Calculated properties

formula	symmetry	system	theory	result
rhombohedral MgGe2Zn2O5	R3m	-	GGA-PBEsol	lowest optical phonon at the zone centre (negative if imaginary) -61.03 cm⁻¹
trigonal In4PSb3	P3m1	at the lattice parameters of In4AsSb3	GGA-PBEsol	lowest optical phonon at the zone centre (negative if imaginary) 28.56 cm⁻¹
tetragonal Ta-Hf compound Ta2Hf5	I4/mmm	-	PET-MAD-S 1.6 (machine-learned potential)	lowest optical phonon at the zone centre (negative if imaginary) 50.67 cm⁻¹
orthorhombic Ca-Zn-Au-Al compound CaZnAuAl	Cmc21	-	GGA-PBEsol	lowest optical phonon at the zone centre (negative if imaginary) 73.20 cm⁻¹; electron-phonon coupling constant λ 0.401; electrons' mean free path at 300 K 8.354 nm
trigonal zirconium titanium selenide (ZrTi2Se6)	P-3m1	-	r2SCAN+D3(BJ)	lowest optical phonon at the zone centre (negative if imaginary) 23.88 cm⁻¹
orthorhombic potassium lithium tin telluride (K2Li2SnTe4)	Fmm2	(001) biaxial strain, ε = +1.2%	GGA-PBEsol	lowest optical phonon at the zone centre (negative if imaginary) 42.04 cm⁻¹
orthorhombic magnesium cadmium zinc oxide (MgCdZn3O5)	Imm2	-	r²SCAN	lowest optical phonon at the zone centre (negative if imaginary) 59.40 cm⁻¹; mean lattice thermal conductivity at 300 K 17.13 W/(m K); mean lattice thermal conductivity at 300 K with a single isotope of each element 18.27 W/(m K)
KAsF4	C2	+0.75% biaxial strain in the (001) plane	GGA-PBEsol	lowest optical phonon at the zone centre (negative if imaginary) 72.99 cm⁻¹; mean electronic relative permittivity 2.211; long-wavelength refractive index (mean over directions) 1.487
monoclinic Ga2S2Se	Cc	(001) in-plane biaxial strain of -3%, no out-of-plane cell relaxation	r²SCAN	lowest optical phonon at the zone centre (negative if imaginary) 64.79 cm⁻¹
Ta3W2V	P4/mmm	-	SevenNet-l3i5 (machine-learned potential)	lowest optical phonon at the zone centre (negative if imaginary) 63.62 cm⁻¹
HfTi2Mg	P4/mmm	-	GGA-PBEsol	lowest optical phonon at the zone centre (negative if imaginary) 149.3 cm⁻¹
cubic Pt-In compound PtIn2	Fm-3m	applied [110]–[001] shear of +3%	HSE	lowest optical phonon at the zone centre (negative if imaginary) 130.8 cm⁻¹
Li2InAlS2Se2	P1	-	GGA-PBEsol	lowest optical phonon at the zone centre (negative if imaginary) 76.00 cm⁻¹
tetragonal Cs2PtF4Cl2	I4/mmm	uniaxial strain ∥ [001]: +2%, transverse dimensions constant	r²SCAN	lowest optical phonon at the zone centre (negative if imaginary) 31.26 cm⁻¹; mean electronic relative permittivity 2.634; long-wavelength refractive index (mean over directions) 1.623; birefringence (extraordinary less ordinary index) 0.141
MoPt2Zn	P4/mmm	-	r²SCAN	lowest optical phonon at the zone centre (negative if imaginary) 90.08 cm⁻¹
orthorhombic Al4PAsSb2	Amm2	-	PET-OMAD-S (machine-learned potential)	lowest optical phonon at the zone centre (negative if imaginary) 51.99 cm⁻¹; mean lattice thermal conductivity at 300 K 27.67 W/(m K); mean lattice thermal conductivity at 300 K with a single isotope of each element 28.14 W/(m K)
trigonal Pt-Al-In compound Pt9Al2In	P-3m1	-	r²SCAN	lowest optical phonon at the zone centre (negative if imaginary) 29.35 cm⁻¹
trigonal ZrTaSeTe3	P3m1	(0001) biaxial strain, ε = +1%	HSE06+D3(BJ)	lowest optical phonon at the zone centre (negative if imaginary) 36.25 cm⁻¹
tetragonal Mo-Pt-Al compound MoPt2Al	P4/mmm	-	MACE-MPA-0 (machine-learned potential)	lowest optical phonon at the zone centre (negative if imaginary) 79.82 cm⁻¹
rhombohedral magnesium zinc selenide (Mg3ZnSe4)	R-3m	-	r²SCAN	lowest optical phonon at the zone centre (negative if imaginary) 50.86 cm⁻¹
CoSnO3	R-3	-	rigid-ion Morse (force field)	lowest optical phonon at the zone centre (negative if imaginary) 134.3 cm⁻¹
SnTaNbO6	Cm	+1% biaxial strain in the (001) plane, other dimensions held	r²SCAN	lowest optical phonon at the zone centre (negative if imaginary) -74.51 cm⁻¹
rhombohedral ScAs3Te6	R3m	-	rVV10	lowest optical phonon at the zone centre (negative if imaginary) 12.92 cm⁻¹
tetragonal lead tungsten nitride (Pb3W2N6)	I4/mmm	-	r²SCAN	lowest optical phonon at the zone centre (negative if imaginary) -92.10 cm⁻¹
trigonal silver aluminum selenide (AgAlSe2)	P3m1	at the lattice parameters of AgAlS2	MACE-MPA-0+D3(BJ) (machine-learned potential)	lowest optical phonon at the zone centre (negative if imaginary) 63.44 cm⁻¹
rhombohedral Sc-Ir-Ga compound ScIr2Ga4	R-3m	-	GGA-PBEsol	lowest optical phonon at the zone centre (negative if imaginary) 70.76 cm⁻¹; resistivity from phonons at 300 K (in the basal plane) 18.03 μΩ cm; resistivity from phonons at 300 K (along c) 45.33 μΩ cm; electron-phonon coupling constant λ 0.621; electrons' mean free path at 300 K 5.175 nm
monoclinic CH4	C2/c	at 8 gigapascals	LDA	lowest optical phonon at the zone centre (negative if imaginary) 145.5 cm⁻¹
rhombohedral silver copper fluoride (AgCuF6)	R-3	(11-20) in-plane biaxial strain of +2.4%, no out-of-plane cell relaxation	r²SCAN	lowest optical phonon at the zone centre (negative if imaginary) 112.0 cm⁻¹
monoclinic sodium copper zirconium oxide (Na2Cu2ZrO4)	C2/m	-	r²SCAN	lowest optical phonon at the zone centre (negative if imaginary) 63.89 cm⁻¹
rhombohedral Sr-Ni-Au-Ga compound SrNiAuGa	R3m	-	r²SCAN	lowest optical phonon at the zone centre (negative if imaginary) 75.17 cm⁻¹
monoclinic Na2HgSiS3Se	Cm	-	HSE	lowest optical phonon at the zone centre (negative if imaginary) 50.14 cm⁻¹
TiCl3	R-3	at 3 GPa	rVV10	lowest optical phonon at the zone centre (negative if imaginary) -191.2 cm⁻¹